Simulation summary

When Hg₅CdTe₆ [No. 5] is calculated with PET-OMat-S (machine-learned potential), the Voigt–Reuss–Hill shear modulus is 9.60 GPa and the Young's modulus E in the Hill approximation is 23.56 GPa.